First-principles data

## AsP, sheet
hybrid DFT (HSE06) results
EA: 3.8 eV

## Co3PtNi2(110) slab (space group C2/m, #12), 9.7 Å thick
DFT (LDA) results
net magnetic moment μ: 1.2 μB/atom

## W2S3Te (space group P2/m, #10), sheet, 2 layers thick
r2SCAN+D3(BJ)-ATM+SOC results
cleavage energy Ecl: 0.3 J/m^2

## La3Pt2NiZnSn2(010) slab (space group Amm2, #38), 12.9 Å thick
MACE-MPA-0 (machine-learned potential) results
surface energy σ: 0.9 J/m^2

## Ta5Mo4Pt(101) slab (space group P4/mmm, #123), 9.5 Å thick
HISS results
theoretical band-gap energy: 0.0 eV

## IrAuSn4, (101) film, about 11 Å thick ({111} on the underlying cubic axes)
DFT (r2SCAN) results
workfunction: 4.3 eV

## magnesium carbodiimide (MgCN2) (space group I-42d, #122), (110) face, 6.3 Å thick
DFT-PBEsol results
surface energy σ: 0.3 J/m^2

## InCr4CoSe8 (space group I-4m2), P substituting for Se (next to 3 Cr and 1 In), 1 in 16
DFT-PBEsol results
N(E) within ~0.4 eV of EF: 0.413 states/eV per atom
spin polarization near the Fermi level: 73.52 %
net spin magnetic moment per cell: 18.64 Bohr magnetons
maximum spin magnetic moment on a single atom: 2.832 Bohr magnetons

## Zr4NbZn3 (space group P4/mmm, #123), Nb-site vanadium, substitution level 1/4
MACE-MPA-0 (machine-learned potential) results
energy of substitution: 0.1 eV

## Ag2Ga2Se3Te (space group C2), Ge substituting for Ga, 1 in 8
PET-MAD-S 1.6 (machine-learned potential) results
energy of substitution: 1.5 eV

## HgIn2PbBr4 (space group C2/m, #12)
DFT (r2SCAN) results
crystal density: 5.933 g/cm³
mean nearest-neighbour (NN) spacing: 3.090 Å
unit cell dimension a: 13.58 Å
lattice parameter b: 4.516 Å
c: 9.501 Å
conventional unit cell angle β: 113.1 °

## Sc4Pb5Ge3 (space group Cm, #8)
optPBE-vdW results
N(E) within ~0.4 eV of EF: 0.580 states/eV per atom
mixing energy relative to ScGe2 and ScPb2 in the Cmcm structure: 77.85 meV per atom

## GdPdSb(10-10) slab (space group P63mc, #186), 11.8 Å thick
DFT (r2SCAN) results
N(E) within ~0.2 eV of EF: 0.195 states/eV per atom
spin polarization near the Fermi level: 64.67 %
maximum spin magnetic moment on a single atom: 7.105 Bohr magnetons

## ZrCo4Ge6(100) slab (space group I-42m, #121), 9.2 Å thick
PET-OMat-S (machine-learned potential) results
surface energy σ: 1.6 J/m^2

## Ga3PAsSb (space group Pmn21, #31), Ga-site Be (BeGa) (next to 1 As, 2 P and 1 Sb), substitution level 1/12
PET-MAD-S 1.6 (machine-learned potential) results
energy of substitution: 0.4 eV

## Si3CSn2 (space group Cm), (010) surface, 5.8 Å film
hybrid DFT (HSE06) results
remark: doubtful: it includes the strain energy of another functional's geometry
surface energy σ: 1.2 J/m^2

## WNi3 (space group I4/mmm), neutral W vacancy, 36-atom cell
DFT (r2SCAN) results
N(E) within ~0.4 eV of EF: 0.604 states/eV per atom

## YScIn2N4 (space group I-4m2)
WC results
theoretical band-gap energy: 1.1 eV

## Pd2AuBi(110) slab (space group Fm-3m, #225), 4.6 Å thick
hybrid DFT (HSE06) results
workfunction: 4.4 eV

## BaPdGeSi2 (space group I4mm, #107)
MACE-MPA-0 (machine-learned potential) results
single-crystal elastic constant C44: 44.99 GPa
νH: 0.290
longitudinal acoustic velocity (polycrystalline average): 4.682 km/s
polycrystalline shear wave velocity: 2.547 km/s
elastic Debye temperature θD: 306.5 K

## TiPdGe (space group P-62m, #189), Pd-site Fe (FePd), substitution level 1/9
PET-OMat-S (machine-learned potential) results
energy of substitution: 0.3 eV

## ZrSn2S6 (space group P-31m, #162), sheet, 3 layers thick
HSE06+D3 results
cleavage energy Ecl: 0.2 J/m^2

## Ti3MoSi4 (space group Cmc21), (110) surface, 11.7 Å film
DFT (r2SCAN) results
N(E) within ~0.2 eV of EF: 0.625 states/eV per atom

## Sc3PdO(100) slab (space group I4/mcm, #140), 6.0 Å thick
DFT (r2SCAN) results
theoretical band-gap energy: 0.0 eV

## K2Sn3Te5 (space group C2/m), (100) surface, 6.8 Å film
DFT (r2SCAN) results
EA: 3.3 eV

## MgRuNiGa (space group F-43m, #216), neutral Ni-on-Ga antisite (NiGa), 32-atom supercell
hybrid DFT (HSE06) results
N(E) within ~0.4 eV of EF: 0.362 states/eV per atom

## LaPdAgSn2 (space group P4/nmm), (100) surface, 4.6 Å film
DFT (r2SCAN) results
N(E) within ~0.2 eV of EF: 0.687 states/eV per atom

## Au3Sb2 (space group Ibam, #72)
N12 results
N(E) within ~0.4 eV of EF: 0.417 states/eV per atom

## W3B2 (space group P4/mbm), neutral W vacancy (4-fold site), 30-atom cell
DFT-PBEsol results
N(E) within ~0.4 eV of EF: 0.408 states/eV per atom

## Pb4Sn2S3Se3 (space group P1, #1)
hybrid DFT (HSE06) results
theoretical maximum bandgap in the neighbourhood of the Fermi energy: 0.376 eV
theoretical energy separation between the highest filled and lowest empty states: 0.376 eV

## Ti5CrC2N4 (space group P1, #1), neutral vacant C site (VC) (next to 2 Cr and 4 Ti), 24-atom supercell, referenced to the pure elements
DFT-PBEsol results
remark: doubtful
energy of formation: 0.4 eV

## Cs3Cl2Br (space group P-3m1, #164), Cl-site O (OCl), substitution level 1/8
hybrid DFT (HSE06) results
theoretical energy separation between the highest filled and lowest empty states: 3.570 eV
net spin magnetic moment per cell: 1 Bohr magnetons
maximum spin magnetic moment on a single atom: 0.972 Bohr magnetons